GaAs, defect pair of a S substitutional on As and a Te substitutional on As (S_As–Te_As)
functional: r²SCAN
E_rel (lowest found at r = 5.67 Å, q = +2, zero at the nearest pair): -0.07 eV

LaAgO2 (space group P63/mmc), (10-11) surface, ending in half a plane of La over O
functional: r²SCAN
calculated E_gap at the surface: 2.75 eV

GdCuO2(10-10) slab (space group P63/mmc), CuO2-terminated, with 2 Gd beneath, from the bulk band edges
functional: r²SCAN
ionization energy: 5.15 eV

α-MnAs (space group P63/mmc), (10-10) surface, ending in As over 2 Mn
functional: r²SCAN
surface energy γ: 0.88 J/m2